Ti2ZrHfO8 (C222)
functional: DFT-PBEsol
remark: doubtful: it includes the strain energy of another functional's geometry
formation energy referenced to the I-4m2 phases of HfTiO4 and ZrTiO4: 0.374 meV atom⁻¹